Task: estimate the B3LYP-D4/C-PCM with 12 explicit outer waters result for [MoO2(C6H5O)(OH)(H2O)2] dissolved in water (octahedral, singlet, ligand bound by 1 phenolic O; ligand, in any protonation state: phenolate).
Answer: mean bond length from Mo to the ligand's phenolic O 1.947 Å, mean bond length from Mo to oxo 1.721 Å, mean bond length from Mo to hydroxide 1.908 Å, mean bond length from Mo to water 2.300 Å, number of hydrogen bonds donated to the outer waters 5 and number of hydrogen bonds accepted from the outer waters 5

Q: What does B3LYP-D4/C-PCM with 12 explicit outer waters give for [MoO3(C6H5O)(OH)]2- (solvent: water) (trigonal bipyramidal, singlet, ligand bound by 1 phenolic O; ligand, in any protonation state: phenolate)?
A: The mean bond length from Mo to the ligand's phenolic O is 2.086 Å, the mean bond length from Mo to oxo is 1.763 Å, the mean bond length from Mo to hydroxide is 2.011 Å, the number of hydrogen bonds donated to the outer waters is 1 and the number of hydrogen bonds accepted from the outer waters is 8.